Calculated properties

* PbFBr (P21/m): r2SCAN+rVV10 calculated bandgap energy 3.3 eV
* BaAl2Se2Te2 (Cccm): MVS electron effective mass 0.46 mₑ
* beta-nickel monoaluminide, under uniaxial strain of +2% in the [110] direction: r2SCAN meta-GGA (remark: without LO-TO splitting) highest phonon wavenumber at q = 0 (without LO–TO splitting) 316 1/cm
* GaAlPSb (P2221): PET-MAD-S 1.6 (machine-learned potential) G_VRH 35.49 GPa, E_Hill 89.47 GPa, highest zone-center phonon frequency of the computed cell 381.1 1/cm, Poisson's ratio (Voigt–Reuss–Hill average) 0.261, calculated Vickers hardness (empirical relation) 5.359 GPa, isotropic aggregate VP 5.092 km/s